Simulation summary

DFT-r2SCAN run on Pr2Zr2O7 (Fd-3m) finished: average electron effective mass = 0.88 m0
r²SCAN+rVV10 run on Ag2Br8NbRb (P-1) finished: average electron effective mass = 0.91 m0
r²SCAN+U run on As2Co3O8 (I-4) finished: average electron effective mass = 0.40 m0
r²SCAN+rVV10 run on Cl8Fr3Pu2 (P-1) finished: average electron effective mass = 13.00 m0
r²SCAN+U run on YVO3 (C2/c) finished: average electron effective mass = 15.00 m0
DFT-r2SCAN run on rhombohedral In2Li3O12P3 finished: average electron effective mass = 0.58 m0
DFT-r2SCAN run on BaMg2O3 (Immm) finished: average electron effective mass = 0.57 m0
DFT-r2SCAN run on Al2B2EuO7 (R32) finished: average electron effective mass = 0.55 m0
r²SCAN+U run on F4MnSn (I4_1md) finished: average electron effective mass = 2.00 m0
DFT-r2SCAN run on AcAtBi2O4 (P4/mmm) finished: average electron effective mass = 0.18 m0
DFT-r2SCAN run on Ce2N2Se (P-3m1) finished: average electron effective mass = 4.90 m0
DFT-r2SCAN run on KLu(CO3)2 (C2/c) finished: average electron effective mass = 1.30 m0
DFT-r2SCAN run on CaLi2PaSe4 (I-4m2) finished: average electron effective mass = 0.95 m0
r²SCAN+rVV10 run on Ba5InSe6 (C2/m) finished: average electron effective mass = 8.10 m0
r²SCAN+rVV10 run on Br8In3K3Mg (R-3m) finished: average electron effective mass = 1.00 m0
DFT-r2SCAN run on BGa3Ge3H4Na4O12 sodalite finished: average electron effective mass = 0.48 m0
r²SCAN+rVV10 run on Na2Tl3GaBr6 (C2/m) finished: average electron effective mass = 0.39 m0
DFT-r2SCAN run on InAl2CrS6 (C2/c) finished: average electron effective mass = 2.20 m0
DFT-r2SCAN run on F4K2OTe (Cmcm) finished: average electron effective mass = 1.90 m0
r²SCAN+rVV10 run on Cs3Te6U2Y (C2/m) finished: average electron effective mass = 0.41 m0
r²SCAN+rVV10 run on C13H8BrN3O (P-1) finished: average electron effective mass = 4.80 m0
DFT-r2SCAN run on CaTiO3 (R-3) finished: average electron effective mass = 4.00 m0
DFT-r2SCAN run on BaNd2O5Pd (P4/mbm) finished: average electron effective mass = 3.30 m0
r²SCAN+rVV10 run on Rb3PrPm2S6 (C2/m) finished: average electron effective mass = 0.56 m0